Computed values

formula & symmetry & theory & remark & result \\
\hline
Co2MgO6Sb & R3, rhombohedral & r²SCAN+U & - & max. phonon frequency 694 1/cm; highest LO phonon frequency at Γ 691 1/cm; mean phonon frequency 399 1/cm; equivalent Debye temperature for the first phonon frequency moment 766 K; largest gap in the phonon spectrum 48 1/cm; zero-point vibrational energy (ZPVE) 74.3 meV atom⁻¹ \\
CdMgSe2 & Pmc2_1, orthorhombic & r²SCAN+rVV10 & - & max. phonon frequency 325 1/cm; highest LO phonon frequency at Γ 325 1/cm; mean phonon frequency 158 1/cm; equivalent Debye temperature for the first phonon frequency moment 303 K; largest gap in the phonon spectrum 72 1/cm; zero-point vibrational energy (ZPVE) 29.3 meV atom⁻¹ \\
CoNb4S8 & P6_3/mmc, hexagonal & DFT (r2SCAN) & - & max. phonon frequency 415 1/cm; mean phonon frequency 257 1/cm; equivalent Debye temperature for the first phonon frequency moment 493 K; largest gap in the phonon spectrum 55 1/cm; zero-point vibrational energy (ZPVE) 47.8 meV atom⁻¹; specific heat cv at 298 K 0.411 kJ/(kg K) \\
Ag2MnS4Sn & I-42m, tetragonal & DFT (r2SCAN) & - & max. phonon frequency 347 1/cm; highest LO phonon frequency at Γ 343 1/cm; mean phonon frequency 174 1/cm; equivalent Debye temperature for the first phonon frequency moment 334 K; largest gap in the phonon spectrum 35 1/cm; zero-point vibrational energy (ZPVE) 32.4 meV atom⁻¹ \\
Br2NbS2 & P-1, triclinic & r²SCAN+rVV10 & - & max. phonon frequency 595 1/cm; mean phonon frequency 212 1/cm; equivalent Debye temperature for the first phonon frequency moment 406 K; largest gap in the phonon spectrum 222 1/cm; zero-point vibrational energy (ZPVE) 39.4 meV atom⁻¹; specific heat cv at 298 K 0.353 kJ/(kg K) \\
CuAlGeS4 & I-4 & DFT (r2SCAN) & - & max. phonon frequency 468 1/cm; highest LO phonon frequency at Γ 468 1/cm; mean phonon frequency 246 1/cm; equivalent Debye temperature for the first phonon frequency moment 471 K; largest gap in the phonon spectrum 38 1/cm; zero-point vibrational energy (ZPVE) 45.7 meV atom⁻¹ \\
Ag3NbS2Te2 & Cmm2, orthorhombic & r²SCAN+rVV10 & - & max. phonon frequency 400 1/cm; highest LO phonon frequency at Γ 399 1/cm; mean phonon frequency 154 1/cm; equivalent Debye temperature for the first phonon frequency moment 296 K; largest gap in the phonon spectrum 117 1/cm; zero-point vibrational energy (ZPVE) 28.7 meV atom⁻¹ \\
Cl8MnNa6 & Fm-3m, cubic & r²SCAN+U & - & max. phonon frequency 263 1/cm; highest LO phonon frequency at Γ 263 1/cm; mean phonon frequency 151 1/cm; equivalent Debye temperature for the first phonon frequency moment 290 K; largest gap in the phonon spectrum 0 1/cm; zero-point vibrational energy (ZPVE) 28.1 meV atom⁻¹ \\
O9V3Zr & Cc, monoclinic & r²SCAN+U & - & max. phonon frequency 1020 1/cm; mean phonon frequency 384 1/cm; equivalent Debye temperature for the first phonon frequency moment 736 K; largest gap in the phonon spectrum 167 1/cm; zero-point vibrational energy (ZPVE) 71.4 meV atom⁻¹; specific heat cv at 298 K 0.617 kJ/(kg K) \\
Ba2Mg2P3 & C2/m, monoclinic & r²SCAN+rVV10 & - & max. phonon frequency 397 1/cm; mean phonon frequency 189 1/cm; equivalent Debye temperature for the first phonon frequency moment 363 K; largest gap in the phonon spectrum 16 1/cm; zero-point vibrational energy (ZPVE) 35.1 meV atom⁻¹; specific heat cv at 298 K 0.386 kJ/(kg K) \\
C3GeTi4 MAX phase & - & DFT (r2SCAN) & - & max. phonon frequency 713 1/cm; mean phonon frequency 391 1/cm; equivalent Debye temperature for the first phonon frequency moment 751 K; largest gap in the phonon spectrum 82 1/cm; zero-point vibrational energy (ZPVE) 72.8 meV atom⁻¹; specific heat cv at 298 K 0.488 kJ/(kg K) \\
BiNdPd & F-43m, cubic & r²SCAN+rVV10 & may be too low, without LO-TO splitting & max. phonon frequency 147 1/cm \\
CeI4Sr & C2/c, monoclinic & r²SCAN+U & may be too low, without LO-TO splitting & max. phonon frequency 136 1/cm \\
weberite lead pyroantimonate & Ima2, orthorhombic & DFT (r2SCAN) & - & max. phonon frequency 771 1/cm; highest LO phonon frequency at Γ 758 1/cm; mean phonon frequency 317 1/cm; equivalent Debye temperature for the first phonon frequency moment 609 K; largest gap in the phonon spectrum 29 1/cm; zero-point vibrational energy (ZPVE) 59.0 meV atom⁻¹ \\
SrHf(BO3)2 & R-3 & DFT (r2SCAN) & - & max. phonon frequency 1401 1/cm; highest LO phonon frequency at Γ 1401 1/cm; mean phonon frequency 505 1/cm; equivalent Debye temperature for the first phonon frequency moment 968 K; largest gap in the phonon spectrum 226 1/cm; zero-point vibrational energy (ZPVE) 93.8 meV atom⁻¹ \\
Cl9Cs3Nb2 & P6_3/mmc, hexagonal & r²SCAN+rVV10 & may be too low, without LO-TO splitting & max. phonon frequency 349 1/cm \\